Calculated properties

compound; symmetry; system; theory; remark; top optical phonon [cm⁻¹]
Sc2CdGa; Fm-3m; -; MACE-MPA-0 (machine-learned potential); without LO-TO splitting; 184
MoPt4; I4/m, #87; under biaxial strain of +1% in the (001) plane; hybrid DFT (HSE06); without LO-TO splitting; 173
GeBiTe2Se; C2, #5; under biaxial strain of -0.5% in the (001) plane; PET-OMat-S+D3(BJ) (machine-learned potential); without LO-TO splitting; 286
antiperovskite Ca3SnO; Pm-3m, #221; under biaxial strain of +0.75% in the (110) plane; DFT (LDA); without LO-TO splitting; 322